According to r²SCAN+rVV10, a neutral O interstitial in Na2SO3 (P-3) (36-atom cell, from the pure elements) has an E_f of -2.59 eV.
At the DFT (PBEsol) level, the neutral Sb vacancy in Cu3 Sb1 Se4 (P-43m) (32-atom supercell, elemental reference states) shows an E_f of 1.86 eV.
According to rev-vdW-DF2, a neutral Pd vacancy (9-fold site) in SrPd2Bi2 (P-1) (30-atom cell, from the pure elements) (remark: doubtful: it includes the strain energy of another functional's geometry) has an E_f of 0.47 eV.
According to r²SCAN+SOC, a neutral Nb-on-Ta antisite defect in intermetallic TaNbSn (I4mm) (27-atom supercell, elemental reference states) has an E_f of -0.24 eV.
At the LAK level, a neutral P-on-N antisite defect (site 2 of 2) in Ga4 N3 P1 (I-42m) (32-atom supercell, elemental reference states) (remark: doubtful: it includes the strain energy of another functional's geometry) shows an E_f of 2.24 eV.
According to DFT (PBEsol), a neutral Ru-on-Al antisite defect (next to 10 Al and 1 Ru) in intermetallic RuNiAl₁₂ (Amm2) (42-atom supercell, elemental reference states) has an E_f of -1.69 eV.
At the DFT (PBEsol) level, neutral H at an interstitial site in ordered In₀.₇₅Al₀.₂₅P₀.₇₅Sb₀.₂₅ (Cm) (32-atom supercell, elemental reference states) (remark: doubtful) shows an E_f of 1.15 eV.
According to r2SCAN meta-GGA, the neutral Ba vacancy (next to 9 Ba, 1 In and 3 Mg) in intermetallic Ba₆Mg₂In (Fmmm) (27-atom supercell, elemental reference states) has an E_f of 1.54 eV.
At the PET-OMat-S (machine-learned potential) level, a neutral Rh-on-Ge antisite defect in barium rhodium germanide Ba₂Rh₅Ge₄ (Fmmm) (33-atom supercell, elemental reference states) shows an E_f of 1.95 eV.
At the BEEF-vdW level, the neutral Ru vacancy in intermetallic Zr₃RuFe₂ (P4/mmm) (24-atom supercell, elemental reference states) (remark: doubtful: it includes the strain energy of another functional's geometry) shows an E_f of 2.03 eV.
According to DFT-LDA, the neutral Si vacancy in Ni2 P1 Si1 Y1 (I4mm) (25-atom supercell, elemental reference states) (remark: doubtful: it includes the strain energy of another functional's geometry) has an E_f of 3.30 eV.
At the DFT (PBEsol) level, the neutral Cl vacancy in Ag1 Br2 Cl1 Cs1 (I4/mmm) (30-atom supercell, elemental reference states) (remark: doubtful) shows an E_f of 0.91 eV.
According to DFT (PBEsol), the neutral Rh vacancy (site 1 of 3) in intermetallic Mo₃Rh₅ (Amm2) (Mo-rich limit, 32-atom supercell) has an E_f of 2.50 eV.
According to MACE-MPA-0 (machine-learned potential), the neutral Cd vacancy in cadmium mercury telluride CdHg₂Te₃ (Pmm2) (24-atom supercell, elemental reference states) has an E_f of 1.51 eV.
According to BLYP, the neutral O vacancy (next to 4 Sc) in strontium scandium oxide SrSc₂O₄ (Cmcm) (42-atom supercell, elemental reference states) (remark: doubtful: it includes the strain energy of another functional's geometry) has an E_f of 6.81 eV.
At the WC level, a neutral In vacancy (site 2 of 2) in ScInO3 (R3) (40-atom cell, from the pure elements) (remark: doubtful: it includes the strain energy of another functional's geometry) shows an E_f of 7.73 eV.